Calculated properties

Compound, Symmetry, System, Method, Result
triclinic Zr3Sc2CaN6, P-1, "Bi replacing Zr (site 2 of 2), 1 in 9", r²SCAN, substitution energy 6.83 eV
tetragonal Cu4Ag3LiBa4As8, I-42m, -, r2SCAN+SOC, DOS within ~0.4 eV of E_F 0.379 states/eV per atom